| formula | system | functional | remark | result |
|---|---|---|---|---|
| AlCl₃* dissociation to AlCl₂* + Cl* at the (211) surface of rhodium | - | RPBE//rev-vdW-DF2 | this method puts whole depositions too far uphill | reaction energy (each species adsorbed separately) -0.45 eV |
| an extra F atom in amorphous Ti37Al27C36 | mean over cells, no tunneling | RPBE + harmonic transition-state theory on rescaled r2SCAN geometries and vibrations | not checked against measurements; a cell of the glass isn't fully settled; the glass itself settled at a site, which makes this unsure; a site's energy may be too low, if the glass itself settled; a most stable site has a host atom moved to another place, and a lower one may have been missed; for H in metallic glasses such barriers are mostly above the measured ones; a learned potential made the glass; may be off by several orders of magnitude | log10 of the diffusivity in m²/s (25 °C) -30.3; log10 of the diffusivity in m²/s (100 °C) -25.5; log10 of the diffusivity in m²/s (400 °C) -17.1 |